First-principles data

crystal, space group, system, theory, remark, result
trirutile O₆Ta₂V, -, "Li_{V}, 1 in 4", WC, not the ground state, net spin magnetic moment per cell 8 μ_B; largest local spin magnetic moment μ_spin 2.192 μ_B
orthorhombic Cu₅Ge, "Cmmm, no. 65", "neutral Cu_{Ge}, 36-atom cell", DFT (r2SCAN), -, DOS within ~0.4 eV of EF 0.308 states/eV per atom
Cr2Ti3Hf2N7, R3m, "C substituting for N (site 2 of 7), 14.3% C", DFT (PBEsol), -, unit cell dimension a 3.046 angstrom; lattice constant c 50.84 angstrom; average bond length at the dopant site (6 nearest neighbors) 2.085 angstrom; relative change in volume per atom 0.791 %
tetragonal CoHfSi, "P4/nmm, no. 129", "(100) face, 5.5 Å film", DFT (LDA), doubtful: it includes the strain energy of another functional's geometry, surface energy 3.0 J/m^2
tetragonal CoIrLaP₂, "I4̄m2, no. 119", -, DFT (r2SCAN), -, DOS within ~0.4 eV of EF 0.594 states/eV per atom
monoclinic Ni₇Pd₃, "C2/m, no. 12", "(100) face, 12.7 Å film", hybrid DFT (HSE06), -, magnetic moment 0.8 Bohr magnetons per atom
orthorhombic AgInSTe, "I2₁2₁2₁, no. 24", "Al_{In}, 1 in 8", hybrid DFT (HSE06), -, calculated largest gap near EF 1.263 eV; calculated E_LUMO − E_HOMO 1.263 eV
trigonal AgSbTe₂, "P3̄m1, no. 164", -, optB88-vdW, -, DOS within ~0.4 eV of EF 0.497 states/eV per atom
tetragonal Mg₅NiZn₄, "P4/mmm, no. 123", -, DFT (LDA), doubtful: it includes the strain energy of another functional's geometry, formation energy from the elements -0.1 eV/atom
rhombohedral C₅Hf₆, "R3̄m, no. 166", -, HISS, -, DOS within ~0.4 eV of EF 0.352 states/eV per atom
LaPdCd, P-62m, -, DFT (PBEsol), -, atomic volume 23 Å³ per atom
Hf2Co3Ge, -, "(10-10) film, about 9 Å thick (on the ordered crystal's own axes)", DFT (r2SCAN), -, DOS within ~0.2 eV of EF 0.942 states/eV per atom